amorphous Ga-Zn oxide (Ga:Zn = 1:1), H atom (of a hydroxyl; nearest O at 0.969 and 2.42 Å; its O has Zn at 1.91 Å (which has 4 O), Zn at 1.99 Å (3 O)) at interstitial H (charge -1; as a hydroxyl; nearest metals Zn at 2.5 Å, Zn at 2.6 Å, Zn at 3.0 Å, Ga at 3.0 Å and Zn at 3.2 Å) by DFT-r2SCAN (remark: such values missed their lab check, which had only other elements; a learned potential made the glass; metals trap two of the electrons) -> ²H quadrupole coupling constant C_Q 0.293 MHz, quadrupolar asymmetry parameter η<sub>Q</sub> 0.04